First-principles data

AgAl3Bi2Te2 (P-4m2) / r2SCAN / electron effective mass m* 0.05 mₑ
calcium disulfide (I4/mcm) / AK13 / electron effective mass m* 0.73 mₑ
indium arsenate (I4₁/amd) / r2SCAN / electron effective mass m* 0.25 mₑ
Li₅PS (P4/mmm) / PBEsol / electron effective mass m* 0.51 mₑ
CsAgAu₂Se₂ (C2/m) / PBEsol (remark: doubtful) / electron effective mass m* 0.40 mₑ
ScGeTe₃ (P3̄1m) / SCAN+rVV10 / electron effective mass m* 0.49 mₑ
CuAgB₂O₄ (C2) / LDA / electron effective mass m* 0.84 mₑ
Ba₂TeI₂ (R3̄m) / rVV10 / electron effective mass m* 0.63 mₑ
MgZn6Te7 (R3m) / PBEsol / electron effective mass m* 0.09 mₑ
GaAl₃P₃Sb (R3m) / r2SCAN+D3(BJ) / electron effective mass m* 0.25 mₑ
Al₆PSb₅ (Pmm2) / LDA / electron effective mass m* 0.19 mₑ
LiLa₂AuO₂Se₂ (P4̄m2) / r2SCAN / electron effective mass m* 0.29 mₑ
Al₇As₅Sb₂ (I4̄m2) / r2SCAN / electron effective mass m* 0.39 mₑ
BaSrAuP (F4̄3m) / EV93 / electron effective mass m* 0.18 mₑ
C₄F₁₂P₂ (P1̄) / PBEsol+D3(BJ) (remark: doubtful) / electron effective mass m* 3.85 mₑ
CsPN₂ (Fd3̄m) / TASK / electron effective mass m* 0.39 mₑ
AgAuAs₂O₄ (Pm) / LDA / electron effective mass m* 0.50 mₑ
Sr₅CaGa₄As₈ (C2) / PBEsol / electron effective mass m* 0.30 mₑ
Ag2TeI6 (R-3) / rVV10 (remark: doubtful) / electron effective mass m* 0.80 mₑ
Cd₃Zn₄S₆Se (R3m) / LDA / electron effective mass m* 0.11 mₑ
MgCd₅HfO₈ (Immm) / r2SCAN+D3(BJ) / electron effective mass m* 0.23 mₑ
Mo₃S₅Te (Cm) / HSE06+D3(BJ) / electron effective mass m* 0.63 mₑ
CrSbF₆ (R3̄) / r2SCAN / electron effective mass m* 1.02 mₑ
KNa₂ZnH₅ (Immm) / AM05 / electron effective mass m* 0.35 mₑ
Li₃GaP₂O₈ (C2/m) / MGGAC / electron effective mass m* 0.61 mₑ
SrGeSO₆ (P312) / r2SCAN / electron effective mass m* 0.50 mₑ
LiBaSH (P4/nmm) / HSE06 / electron effective mass m* 0.42 mₑ
GaSnO₃ (P3̄1m) / HSE06 / electron effective mass m* 0.25 mₑ
BeMg₃S₄ (Cm) / PBEsol (remark: doubtful) / electron effective mass m* 0.49 mₑ
LaLuCu₂O₂S₂ (P4mm) / mBJ (remark: doubtful) / electron effective mass m* 1.06 mₑ
KRb₃Tl₂I₆ (C2) / PBEsol (remark: doubtful) / electron effective mass m* 0.42 mₑ
MgAl₂Se₄ (P4̄2m) / rMGGAC / electron effective mass m* 0.42 mₑ